DFT results

atomic Al adsorbed on Al/Rh-terminated RhAl(110), slab cell with a surface area of 1.01 nm²; optB88-vdW//rev-vdW-DF2 (remark: not checked against measurements); E_f per adsorbate at 1.0 nm⁻² (average, referenced to bulk Al): -0.64 eV; E_f per adsorbate at 4.0 nm⁻² (average, referenced to bulk Al): -0.57 eV; E_f per adsorbate at 11.9 nm⁻² (average, referenced to bulk Al): -0.43 eV; E_f per adsorbate at 13.8 nm⁻² (average, referenced to bulk Al): -0.39 eV; E_f per adsorbate at 15.8 nm⁻² (average, referenced to bulk Al): -0.35 eV
sphalerite-type AlN with Zn and V occupying 8.33% and 4.17% of the cation sublattice, respectively, σ = 0, single SQS configuration, Al₄₂Zn₄V₂N₄₈; r2SCAN (remark: not checked against measurements); energy above the wurtzite phase: 80.9 meV per formula unit
acetic acid adsorbed on bare CoSi2(111), ending in a Si-Co-Si trilayer, molecularly adsorbed at 0.91 per nm²; vdW-DF2 (remark: not checked against measurements; at best metastable, as a reacted form is lower in r2SCAN+rVV10); adsorption energy, negative when adsorption is favourable: -0.34 eV
MeOH adsorbed on bare bixbyite In2O3(111), molecularly adsorbed at 0.56 per nm²; rev-vdW-DF2//r2SCAN+rVV10; adsorption energy, negative when adsorption is favourable: -0.96 eV
gas-phase electron-impact dissociative ionization e + HOF → OF⁺ + H + 2e; CCSD(T)//ωB97X-D3(BJ) (remark: not checked against measurements); thermochemical onset at 0 K: 16.91 eV
magnesium- and titanium-codoped wurtzite GaN, with 16.7% and 16.7% of cation sites occupied, respectively, σ = 0, Ga₃₂Mg₈Ti₈N₄₈ SQS (one configuration), homogeneous P reversal, wurtzite → h-BN-like → inverted wurtzite; r2SCAN+rVV10; anion switching displacement relative to the cations (mean): 1.235 Å; effective charge of an anion over its travel: -3.01 e
gas-phase bond fission of TiCl₃(NH₂) yielding TiCl₂(NH₂) + Cl; r2SCAN-D4//ωB97X-D3(BJ) (remark: not checked against measurements); bond dissociation energy at 0 K: 4.27 eV
non-crystalline InGaZnO₄, 12 non-hydroxyl O atoms (those within 4 Å of the defect) at interstitial H (charge -1; as a hydroxyl; nearest metals Zn at 2.3 Å, Ga at 2.5 Å, Zn at 2.8 Å, Ga at 2.9 Å and Ga at 3.2 Å); r2SCAN (remark: not checked against measurements; a learned potential made the glass; it may ionize in a larger cell; metals trap two of the electrons, and in HSE06 such forms are almost never as stable as charge +1; includes a lasting rearrangement of the glass; without the cell's charged background, about 0.2 eV higher per unit of positive charge); mean initial-state chemical shift in O 1s binding energy with respect to the same sites in the defect-free host: -0.05 eV
pristine NiAl(110), surface Ni atom (bonded to 6 Al and 4 Ni, and to Al of the adsorbate; 0.2 Å below the adsorbate-free surface's top heavy atom) beside intact adsorbed AlHMe2, adsorbate coverage of 1.08 per nm²; r2SCAN ΔSCF on r2SCAN+rVV10 geometries (remark: its lab check passed, but had no case like this; partly dissociated, with a bond stretched by over 18%); Ni 2p3/2 binding energy (referenced to the Fermi level, calibrated to one measured line): 852.89 eV; Ni 2p3/2 BE shift from the substrate signal: 0.02 eV; initial-state term of ΔEB(Ni 2p3/2) relative to the substrate line: -0.03 eV; final-state contribution to the Ni 2p3/2 core-level shift relative to the substrate peak: 0.05 eV
amorphous oxide of In and Zn in the atomic ratio 1:1, In atom (neighbours O at 2.12, 2.13, 2.20 and 2.21 Å; nearest metal Zn at 3.02 Å; 1.86 Å from the defect) with the most spin in its sphere at an O vacancy (charge +1; the missing O was bonded to 2 In and 1 Zn; nearest metals In at 1.9 Å, In at 2.0 Å, Zn at 2.1 Å, Zn at 3.4 Å and Zn at 3.4 Å); r2SCAN (remark: not checked against measurements; a learned potential made the glass; it may ionize in a larger cell; this method's Ga and In couplings were 30 to 70% too small in two measured radicals; the isotropic part lacks core polarization; this form is never the stable one in HSE06); isotropic part of the ¹¹⁵In hyperfine tensor: 2938 MHz; principal ¹¹⁵In hyperfine coupling constant of least magnitude: 2870 MHz; intermediate-magnitude principal value of the ¹¹⁵In hyperfine tensor: 2872 MHz; principal ¹¹⁵In hyperfine coupling constant of greatest magnitude: 3073 MHz
amorphous Al2O3 with 7.2 OH per nm², bis(tert-butylimido)bis(dimethylamido)molybdenum adsorbed on a full inhibitor layer of butylphosphonic acid (bound by BuPO3H2 + OH* → PC4H10O3* + H2O; 5.4 per nm²), less one molecule per cell,, 1.11 nm² cell; transition-state theory on optB88-vdW//r2SCAN+rVV10 (remark: not checked against measurements; crowded by its periodic images; one patch of a glass that a learned potential made; the reference layer relaxed to a lower form; the slab has a lower form; with estimated vibrations); kB T² d ln k_des/dT for molecular desorption at 250 °C: 1.17 eV; log10 k_des (k_des in s⁻¹) for desorption of the intact molecule at 150 °C: 5.8; log10 k_des (k_des in s⁻¹) for desorption of the intact molecule at 250 °C: 8.5; log10 k_des (k_des in s⁻¹) for desorption of the intact molecule at 350 °C: 10.3
L10 PdZn (P4/mmm); r2SCAN with spin–orbit coupling (remark: not checked against measurements); ħ²ω_p² (Drude, E ∥ a): 40.3 eV²; square of the intraband plasma energy along the c axis: 83.5 eV²
bare (110)-oriented tungsten surface, surface W atom (bonded to 10 W, and to N of the adsorbate; 0.1 Å above the adsorbate-free surface's top heavy atom; one of 2 alike) beside intact adsorbed SiMe2(NMe2)2, adsorbate coverage of 0.88 per nm²; r2SCAN+rVV10 (remark: at best metastable, as a reacted form is lower); smallest bonded W–W distance: 2.75 Å; longest W–W bond length: 3.20 Å; d(W–N_ads): 2.38 Å
otherwise H-passivated Si(001)-2×1 surface, reaction SiH2Cl2(g) → SiH2Cl* + Cl* (dissociative adsorption) at the two atoms of one dimer (bare Si and bare Si), in-plane supercell area 2.36 nm²; r2SCAN+rVV10; zero-point vibrational energy (ZPVE) correction to the barrier height, measured from the adsorbed state: -0.01 eV; ZPE correction to the apparent activation barrier, measured from the separated reactants: 0.00 eV; change in zero-point energy on adsorption, before reaction: 0.01 eV; zero-point correction to ΔE_rxn, from the separated reactants to the product: 0.02 eV
gaseous MoF5(SH), name: pentafluoro(sulfanyl)molybdenum; ωB97X-D3(BJ); ZPE correction: 0.616 eV; lowest vibrational frequency in the harmonic approximation: 82 cm-1; highest harmonic frequency ω_max: 2773 cm-1
Zr(NMe2)4 adsorbed on hydroxylated monoclinic HfO2(-111), with 2.3 terminal OH, 2.3 bridging OH and 2.3 H2O per nm², molecularly adsorbed at 0.76 per nm²; RPBE-D3//r2SCAN+rVV10 (remark: not checked against measurements; at best metastable, as a reacted form is lower in r2SCAN+rVV10); adsorption energy, negative when adsorption is favourable: -1.16 eV
indium metal (I4/mmm, no. 139), body-centred tetragonal structure, in tension along [110], other stresses relaxed; PBEsol (remark: not checked against measurements; in r2SCAN the structure is unstable, or nearly so, even before it's strained; so low a stress is rough, and there may be a later peak; the functionals may not fail in the same way; earlier instabilities weren't tested); engineering strain at the peak of the tensile stress–strain curve: 1.93 %
a-Si₃N₄ with an areal density of 4.3 per nm² for NH₂ and 4.3 per nm² for NH, reaction N-H* + Ru(EtCp)2 → N-Ru(EtCp)* + EtCpH (Ru(EtCp)2 = bis(ethylcyclopentadienyl)ruthenium) at a full inhibitor layer of acetic acid (bound by AcOH + NH2* → C2H3O2* + NH3; 4.3 per nm²), in-plane cell area 1.16 nm²; rev-vdW-DF2//r2SCAN+rVV10 (remark: not checked against measurements; its edge-sharing tetrahedra may be unusually reactive; one patch of a glass that a learned potential made; the slab has a lower form); E(adsorbed products) − E(separated reactants): 1.56 eV; E(separated products) − E(separated reactants): 2.21 eV
amorphous InGaZnO_x (In/Ga/Zn molar ratio 1/3/6), O atom (of a hydroxyl; neighbours Ga at 1.89 Å (which has 4 O), Zn at 2.06 Å (4 O); H at 0.965 Å; 0.97 Å from the defect) at interstitial H (charge +1; as a hydroxyl; nearest metals Ga at 2.4 Å, Zn at 2.6 Å, Zn at 2.7 Å, Zn at 2.8 Å and Ga at 3.2 Å); r2SCAN with half a core hole (remark: such values missed their lab check; a learned potential made the glass); O K-edge XAS onset shift vs. the same atom in the defect-free structure: 1.69 eV; defect-induced shift of the same atom's O K-edge absorption centroid: 1.24 eV
amorphous oxide of Ga and Zn in the atomic ratio 1:5, Zn atom (bonded to 4 O; 3.77 Å from the defect) at interstitial H (charge -1; as a hydroxyl; nearest metals Zn at 2.5 Å, Zn at 2.5 Å, Zn at 2.6 Å, Zn at 2.6 Å and Zn at 3.1 Å); LAK on r2SCAN geometries (remark: such values missed their lab check; a learned potential made the glass; metals trap two of the electrons, and in HSE06 such forms are almost never as stable as charge +1; includes a lasting rearrangement of the glass); C_Q(⁶⁷Zn): 9.4 MHz
elemental silver, Ag vacancy migration, path: a nearest-neighbour hop; r2SCAN (remark: the same calculation in PBEsol missed its lab check); lowest principal component of the activation elastic dipole tensor, transition state minus the orientation average of the ground state (positive if the crystal expands): 0.0 eV; second-largest eigenvalue of the migration dipole tensor P_sad − ⟨Pgs⟩, ground state averaged over its orientations, positive sign for dilation: 0.6 eV; max. principal value of the migration dipole tensor, transition state minus orientational average of the ground state (> 0 for expansion): 5.2 eV
EtCp adsorbed on Si-terminated NiSi2(111); rev-vdW-DF2; minimum adsorbate–surface C–Si distance: 1.97 Å; longest C–C bond in the adsorbed species: 1.53 Å
amorphous oxide of In and Zn in the atomic ratio 2:1, O atom (bonded to 3 In and 1 Zn; 3.24 Å from the defect) at interstitial H (charge -1; as a hydroxyl; nearest metals In at 2.6 Å, Zn at 2.7 Å, In at 2.7 Å, In at 2.7 Å and Zn at 2.8 Å); r2SCAN (remark: such values missed their lab check; a learned potential made the glass; it may ionize in a larger cell; metals trap two of the electrons, and in HSE06 such forms are almost never as stable as charge +1); ¹⁷O C_Q: -3.26 MHz; electric-field-gradient (EFG) asymmetry η: 0.71
Ru (0001), bare, reaction CH3O3S* → CH3* + O3S* at a full inhibitor layer of methanesulfonic acid (bound by MeSO3H → CH3SO3* + ½ H2; 5.7 per nm²), in-plane cell area 1.57 nm²; transition-state theory on r2SCAN+rVV10 (remark: this method missed its lab check on layers' densities and losses; a product that is written as adsorbed lies loose; the products may lie far above their lowest places); log10(k_rev/s⁻¹) at 250 °C: 12.0
oxygen vacancy with incorporated nitrogen near the interface between amorphous HfO₂ and the amorphous InGa₃Zn₂O₈ beneath it, 0.7 Å from interface 1 on the amorphous InGa₃Zn₂O₈ side; HSE06 (remark: one site in one model; a nearby site is lower; a lower state of another sort isn't counted; a lower structure may be missing; not checked against measurements); energy required to remove the N atom to a free atom, with the Fermi level at the CBM of amorphous InGa₃Zn₂O₈: 3.53 eV
gas-phase reaction Sb(NHMe)3 → Sb(NHMe)2 + NHMe; a collision-limit estimate on CCSD(T)//PBE0-D3(BJ) (remark: not checked against measurements); log10 of an upper bound on the high-pressure rate constant in s⁻¹ at 200 °C: -9.3; log10 of an upper bound on the high-pressure rate constant in s⁻¹ at 300 °C: -4.3; log10 of an upper bound on the high-pressure rate constant in s⁻¹ at 400 °C: -0.8
regular Si-Si bonding site near the interface of Si(001) with SiO₂, 0.2 Å into the amorphous SiO2 from interface 2, total charge +1, reaction: Si-H-Si → Si-Si + H on a nearby anion; HSE06 (remark: one path at one site in one model; not checked against measurements); barrier for the forward reaction: 1.61 eV
O-covered Ir(111) (0.25 ML, fcc sites, 2×2), Br atom (bonded to Br) of intact adsorbed Br2, adsorbate coverage of 0.98 per nm²; RPBE ΔSCF on r2SCAN+rVV10 geometries (remark: not checked against measurements; at best metastable, as a reacted form is lower); Br 3d5/2 BE shift vs. Br bound to Br in Br₂(g), with the adsorbate-free surface's work function added: -4.97 eV
the gas-phase reaction Al(N(CH3)2)2(MeCp) → Al(N(CH3)2)(CH3N)(MeCp) + CH3; rev-vdW-DF2//PBE0-D3(BJ) (remark: not checked against measurements); 298 K enthalpy of reaction: 338.1 kJ mol⁻¹
gas-phase electron-impact dissociative ionization e + OsOF₃ → OsF₃⁺ + O + 2e; r2SCAN-D4//ωB97X-D3(BJ) (remark: not checked against measurements); thermochemical onset at 0 K: 15.28 eV
hydroxylated rutile SnO₂(110) with 4.7 terminal OH and 4.7 bridging OH per nm², reaction (O)2Sn(NMe2)2* + H2O → (O)2Sn(NMe2)(OH)* + HNMe2 (co-reactant's ligand exchange; following O-H* + Sn(NMe2)4 → O-Sn(NMe2)3* + HNMe2 and then O-H* + O-Sn(NMe2)3* → (O)2Sn(NMe2)2* + HNMe2; the grafted Sn is bonded to two O of the surface), in-plane supercell area 1.29 nm²; transition-state theory on r2SCAN+rVV10 (remark: this method missed its lab check on barriers; a lower path may exist; sensitive to the slab's thickness; the products lie above the transition state; the starting fragment isn't quite the equation's); log10 of the number of barrier crossings per second per free site from the gas at 1 Torr, 200 °C: 4.8; log10 of the number of barrier crossings per second per free site from the gas at 1 Torr, 300 °C: 4.2; log10 of the number of barrier crossings per second per free site from the gas at 1 Torr, 400 °C: 3.8; log₁₀ of the first-order rate constant for reaction from the adsorbed state, in s⁻¹, at 100 °C: 6.4; log₁₀ of the first-order rate constant for reaction from the adsorbed state, in s⁻¹, at 200 °C: 7.8; log₁₀ of the first-order rate constant for reaction from the adsorbed state, in s⁻¹, at 300 °C: 8.7
complex of one oxygen vacancy and 2 hydrogen atoms near the a-SiO₂/a-InGaZnO₄ interface, 1.3 Å from interface 1 on the amorphous InGaZnO₄ side; HSE06 (remark: one site in one model; a lower structure may be missing; not checked against measurements); binding energy against dissociation into 2 free H atoms (positive = bound), with charge +2 conserved: 5.53 eV; E_bind(2 H) referenced to free atoms, positive for binding, at EF = EC of a-InGaZnO₄: 5.53 eV